Calculated properties

With DFT (PBE), we obtain for Pd$_3$Sr$_2$O$_8$ (space group R-3m) a mass per unit volume of 5.53 g/cc and a crystal binding energy relative to isolated atoms of 4.26 eV/atom.

With DFT (PBE), we obtain for AlBa$_2$LiGe$_2$ (space group P-4m2) a mass per unit volume of 4.64 g/cc, an energy above the convex hull of competing phases of -34 meV atom⁻¹, a crystal binding energy relative to isolated atoms of 3.24 eV/atom and a total density of states (TDOS) at E$_F$ of 0.13 per eV per atom.

Calculations on Zr$_3$Sc$_4$O$_{12}$ (space group R3) with DFT (r2SCAN) yield a mass per unit volume of 4.84 g/cc, an energy above the convex hull of competing phases of 13 meV atom⁻¹ and a crystal binding energy relative to isolated atoms of 7.33 eV/atom.

Calculations on Lu2B3C3 (space group Pmc21) (no spin) with DFT (r2SCAN) yield a mass per unit volume of 8.85 g/cc, a crystal binding energy relative to isolated atoms of 6.72 eV/atom and a total density of states (TDOS) at E$_F$ of 0.16 per eV per atom.

With r2SCAN+U, we obtain for MnBeCl$_4$ (space group Pc) a mass per unit volume of 2.30 g/cc.

With DFT (r2SCAN), we obtain for SnRhZr (space group P-62c) a mass per unit volume of 9.12 g/cc, an energy above the convex hull of competing phases of -32 meV atom⁻¹, a crystal binding energy relative to isolated atoms of 5.64 eV/atom and a total density of states (TDOS) at E$_F$ of 0.40 per eV per atom.

Calculations on U3Rh4Ge4 (space group Immm) with DFT (r2SCAN) yield a mass per unit volume of 11.78 g/cc, an energy above the convex hull of competing phases of 1 meV atom⁻¹, a crystal binding energy relative to isolated atoms of 5.60 eV/atom and a total density of states (TDOS) at E$_F$ of 0.57 per eV per atom.

With r2SCAN+rVV10, we obtain for Hg$_2$Pb$_3$Br$_6$ (space group C2/m) a mass per unit volume of 7.40 g/cc and a crystal binding energy relative to isolated atoms of 2.59 eV/atom.

Calculations on Al$_2$Sc (space group P6$_3$/mmc) with DFT (PBE) yield a mass per unit volume of 3.01 g/cc, an energy above the convex hull of competing phases of 6 meV atom⁻¹, a crystal binding energy relative to isolated atoms of 4.14 eV/atom and a total density of states (TDOS) at E$_F$ of 0.64 per eV per atom. When Al2Sc (Fd-3m) is measured, the density is 3.017 g/cm³ (X-ray density).

With r2SCAN+rVV10, we obtain for Fe$_2$HgSe$_4$ (space group Pc) a mass per unit volume of 6.03 g/cc and a crystal binding energy relative to isolated atoms of 3.35 eV/atom.

With r2SCAN+rVV10, we obtain for In$_2$Se$_3$ (space group P-3m1) a mass per unit volume of 5.99 g/cc, an energy above the convex hull of competing phases of 20 meV atom⁻¹ and a crystal binding energy relative to isolated atoms of 3.33 eV/atom. In the lab, In2Se3 (hexagonal) shows a density of 5.8 g/cm³ (298 K). In the lab, In2Se3 (phase not stated) shows a cohesive energy of 3.05 eV per atom (heats of formation).

Calculations on aurivilliusite (Hg$_2$OI) with r2SCAN+rVV10 yield a mass per unit volume of 8.98 g/cc, an energy above the convex hull of competing phases of -4 meV atom⁻¹ and a crystal binding energy relative to isolated atoms of 1.82 eV/atom.

Calculations on Rh$_2$O$_3$ (space group R-3c) with r2SCAN+rVV10 yield a mass per unit volume of 8.04 g/cc, an energy above the convex hull of competing phases of 15 meV atom⁻¹ and a crystal binding energy relative to isolated atoms of 4.97 eV/atom. When it is measured, the density is 8.2 g/cm³ (hexagonal, 298 K).

Calculations on SnNa$_4$Se$_4$ (space group P-42$_1$c) with r2SCAN+rVV10 yield a mass per unit volume of 3.68 g/cc, an energy above the convex hull of competing phases of -32 meV atom⁻¹ and a crystal binding energy relative to isolated atoms of 3.17 eV/atom. As measured, SnNa4Se4 (tetragonal) has a density of 3.607 g/cm³ (single crystal, calculated from X-ray cell).

Calculations on LaCo3PtBe4 (space group I4mm) with DFT (r2SCAN) yield a mass per unit volume of 8.11 g/cc, a crystal binding energy relative to isolated atoms of 4.63 eV/atom and a total density of states (TDOS) at E$_F$ of 0.32 per eV per atom.

Calculations on MnTl$_2$I$_6$ (space group P4/mnc) with r2SCAN+U yield a mass per unit volume of 5.95 g/cc, an energy above the convex hull of competing phases of 102 meV atom⁻¹ and a total density of states (TDOS) at E$_F$ of 0.23 per eV per atom.

Calculations on hexagonal perovskite CuCsCl$_3$ (space group P6$_1$22) with r2SCAN+rVV10 yield a mass per unit volume of 3.80 g/cc and a crystal binding energy relative to isolated atoms of 3.25 eV/atom.

Calculations on h-RuScSi with DFT (r2SCAN) yield a mass per unit volume of 6.28 g/cc, an energy above the convex hull of competing phases of -103 meV atom⁻¹, a crystal binding energy relative to isolated atoms of 5.97 eV/atom and a total density of states (TDOS) at E$_F$ of 0.21 per eV per atom.

With DFT (PBE), we obtain for Lu$_3$O$_4$Br (space group Cmcm) a mass per unit volume of 8.35 g/cc, an energy above the convex hull of competing phases of 2 meV atom⁻¹ and a crystal binding energy relative to isolated atoms of 6.56 eV/atom.

Calculations on SnHgCs$_2$Po$_4$ (space group P4/nbm) with r2SCAN+rVV10 yield a mass per unit volume of 7.20 g/cc, an energy above the convex hull of competing phases of 6 meV atom⁻¹ and a crystal binding energy relative to isolated atoms of 2.52 eV/atom.

With DFT (r2SCAN), we obtain for ZnMn$_2$Ba$_2$As$_2$O$_2$ (space group I4/mmm) a mass per unit volume of 5.97 g/cc and a crystal binding energy relative to isolated atoms of 4.16 eV/atom.

With r2SCAN+rVV10, we obtain for CoYGeH$_2$ (space group P6$_3$/mmc) a mass per unit volume of 6.44 g/cc, a crystal binding energy relative to isolated atoms of 4.20 eV/atom and a total density of states (TDOS) at E$_F$ of 0.534 per eV per atom.

Calculations on BeCO$_3$ (space group P2$_1$2$_1$2$_1$) with DFT (r2SCAN) yield a mass per unit volume of 2.26 g/cc, an energy above the convex hull of competing phases of 31 meV atom⁻¹ and a crystal binding energy relative to isolated atoms of 6.02 eV/atom.

With DFT (r2SCAN), we obtain for OsLa$_5$S$_3$Cl (space group R3m) a mass per unit volume of 6.34 g/cc, an energy above the convex hull of competing phases of 63 meV atom⁻¹, a crystal binding energy relative to isolated atoms of 5.63 eV/atom and a total density of states (TDOS) at E$_F$ of 0.49 per eV per atom.